DFT results

Formula; Symmetry; Theory; Result
FeSb2; Pnnm; DFT-r2SCAN; magnetization M 0.00 Bohr magnetons per atom
Cd2MgLi; I4/mmm; DFT-PBE; magnetization M 0.00 Bohr magnetons per atom
tantalum monosulfide; P-6m2; isotropic Eliashberg theory in PBEsol; superconducting transition temperature from isotropic Eliashberg theory 7.3 K
Na7P5O16; P1; r2SCAN, of the electrons alone, at long wavelengths; "optical anisotropy Δn 0.024; refractive index n 1.473"